DFT results

Calculations on SrCu3O4 [Cmmm, orthorhombic] with r²SCAN+U yield a net magnetization of 0.00 μB/atom. With r2SCAN, we obtain for RbNbTeO6 [Imma, orthorhombic] a net magnetization of 0.00 μB/atom. Calculations on Ta2BC [Cmcm, orthorhombic] with r2SCAN yield a net magnetization of 0.00 μB/atom. With r²SCAN+rVV10, we obtain for KV2Mo2O8(AsO4) [P-1, triclinic] a net magnetization of 0.00 μB/atom. With r2SCAN, we obtain for Ca2Au9Zn2Sn [C222, orthorhombic] a net magnetization of 0.00 μB/atom. With r²SCAN+rVV10, we obtain for RbGa3Te4 [Pbam, orthorhombic] a net magnetization of 0.00 μB/atom. With r²SCAN+rVV10, we obtain for BiNiSe [Pmn21] a net magnetization of 0.12 μB/atom. Calculations on K19BaO(CN2)8F3 [Cm, monoclinic] with r²SCAN+rVV10 yield a net magnetization of 0.00 μB/atom. Calculations on Ti21WMo6N30 [P-31m] with r2SCAN yield a net magnetization of 0.00 μB/atom. With r2SCAN, we obtain for K5Na24 [Cmmm, orthorhombic] a net magnetization of 0.00 μB/atom. Calculations on LaY2In3O9 [P63cm, hexagonal] with r2SCAN yield a net magnetization of 0.00 μB/atom. With r²SCAN+rVV10, we obtain for Hf2N2S [P-3m1, trigonal] a net magnetization of 0.00 μB/atom. With r²SCAN+rVV10, we obtain for Na2PaI6 [Pnnm, orthorhombic] (remark: the magnetic order is undecided) a net magnetization of 0.11 μB/atom. With r2SCAN, we obtain for HgCdZn2Ti9N8 [P3m1, trigonal] a net magnetization of 0.00 μB/atom. Calculations on CuZnAl2GeSi2BN8 [Pc, monoclinic] with HSE06 yield a net magnetization of 0.00 μB/atom. With r²SCAN+rVV10, we obtain for KPdVO4 [C2/m] a net magnetization of 0.00 μB/atom.